Computed values

PET-OMat-S (machine-learned potential) gives Ga2Au3PtMg4 (C2) a formation energy of -0.52 eV per atom.
MACE-MPA-0+D3(BJ) (machine-learned potential) gives lanthanum pyrosilicate (C2/m) a formation energy of -3.42 eV per atom.
DFT (r2SCAN) predicts that Al6P3As2Sb (P3m1) has a formation energy of -0.58 eV per atom.
rev-vdW-DF2 predicts that SnZrS4 (P2/m) has a formation energy of -1.04 eV per atom.
DFT-PBEsol gives MgNa2SiSe4 (I-42m) a formation energy of -0.94 eV per atom.
DFT (r2SCAN) predicts that BaRaPb2F8 (P4/mmm) has a formation energy of -3.33 eV per atom.
DFT (r2SCAN) gives W2NbIr (P42/mmc) a formation energy of -0.17 eV per atom.
r²SCAN+rVV10 predicts that Ga4CuIr (P4/mmm) has a formation energy of -0.26 eV per atom.
DFT-PBEsol predicts that CuRu2Sc3 (P4/mmm) has a formation energy of -0.49 eV per atom.
DFT (r2SCAN) predicts that WCdCa2O6 (R3) has a formation energy of -2.62 eV per atom.
r²SCAN+rVV10 predicts that Ga5NAs4 (R3m) has a formation energy of -0.28 eV per atom.
DFT-PBEsol predicts that InK2Cl5 (C2) has a formation energy of -1.61 eV per atom.
PET-OMat-S (machine-learned potential) predicts that TiSi4C5 (P3m1) has a formation energy of -0.18 eV per atom.
PET-OMat-S (machine-learned potential) predicts that Ge2Sn7C (R3m) has a formation energy of 0.36 eV per atom.
SevenNet-0 (machine-learned potential) predicts that RuSr4N4 (C2/c) has a formation energy of -0.49 eV per atom.
DFT (r2SCAN) gives MgBa3O4 (Cmmm) a formation energy of -2.52 eV per atom.
hybrid DFT (HSE06) gives Cd4SeSPo2 (I-4) a formation energy of -0.57 eV per atom.
PET-OMAD-S (machine-learned potential) gives HfNbZn2 (Fm-3m) a formation energy of -0.10 eV per atom.
hybrid DFT (HSE06) gives GaIn5P5Sb (Pmm2) (remark: doubtful: it includes the strain energy of another functional's geometry) a formation energy of -0.30 eV per atom.
PET-OMat-S (machine-learned potential) predicts that CoRuHfP2 (I-4m2) has a formation energy of -0.79 eV per atom.
DFT (r2SCAN) predicts that Ti4TaCo5 (P4/mmm) (remark: doubtful: it includes the strain energy of another functional's geometry) has a formation energy of -0.33 eV per atom.
BLYP predicts that SnSrP2O8 (P-3) has a formation energy of -2.35 eV per atom.
AM05 gives ScAl2Si (Cmcm) a formation energy of -0.40 eV per atom.
r²SCAN+rVV10 gives Lu2PdZnO6 (R-3) a formation energy of -2.40 eV per atom.
DFT (r2SCAN) gives Ge4Sn2S4TeSe (Cm) (remark: doubtful: it relaxed to a cell whose proportions differ from the given one's by over 8%) a formation energy of -0.21 eV per atom.
MACE-MPA-0 (machine-learned potential) gives TaGe (Cmcm) (remark: doubtful: it relaxed to a cell whose proportions differ from the given one's by over 8%) a formation energy of -0.10 eV per atom.
BLYP predicts that Cu4RhTa (F-43m) has a formation energy of -0.11 eV per atom.
rSCAN gives Ca2In3GaTe8 (Pm) (remark: doubtful: it includes the strain energy of another functional's geometry) a formation energy of -0.81 eV per atom.
hybrid DFT (HSE06) predicts that In2B3AsBi4 (R3m) has a formation energy of 0.50 eV per atom.
optB88-vdW predicts that Nb3N (P-6m2) has a formation energy of -0.47 eV per atom.
DFT (LDA) predicts that Sc3Y2N5 (I4/mmm) has a formation energy of -2.43 eV per atom.
DFT (r2SCAN) gives PtV5 (Cmmm) a formation energy of -0.32 eV per atom.